1. amorphous InGaZnO4 of low density (5.24 g/cm³), O atom (neighbours In at 2.10 Å (which has 4 O), In at 2.12 Å (5 O), In at 2.16 Å (5 O); 2.36 Å from the defect) at interstitial H (charge 0; as H on metal; nearest metals In at 2.3 Å, Ga at 3.1 Å, In at 3.1 Å, Zn at 3.2 Å and In at 3.2 Å): HSE06 on r2SCAN geometries (remark: a learned potential made the glass; this form is never the stable one in HSE06) isotropic ¹⁷O hyperfine coupling -23.2 MHz, principal ¹⁷O hyperfine value (smallest in size) -13.2 MHz, principal ¹⁷O hyperfine value (middle in size) -13.4 MHz, principal ¹⁷O hyperfine value (largest in size) -42.9 MHz